Computed values

When tetragonal GeSc₂Se₂Te₂ (space group I4̄m2, tetragonal) is calculated with PBEsol (remark: doubtful: the gap is so narrow that the bands may be crossed or inverted), the calculated smallest direct gap is 0.192 eV.